Computed values

| formula | space group | theory | remark | result | experimental value |
|---|---|---|---|---|---|
| Al4TeSeS2 | Pm, #6 | DFT (PBEsol) | - | lattice parameter a 5.779 Å; unit cell dimension b 3.792 Å; length of lattice vector c 9.458 Å; crystallographic density Dx 3.034 g/cm3; mean nearest-neighbor separation 2.364 Å; average distance d_avg from Al to the 4 nearest atoms 2.467 Å | - |
| HoN | Fm-3m, #225 | DFT (PBEsol) | not the ground state | lattice parameter a 4.808 Å; crystallographic density Dx 10.70 g/cm3; mean nearest-neighbor separation 2.404 Å; average distance d_avg from Ho to the 6 nearest atoms 2.404 Å | a = 4.875 Å (NaCl type), density 10.26 g/cm³ (NaCl type) |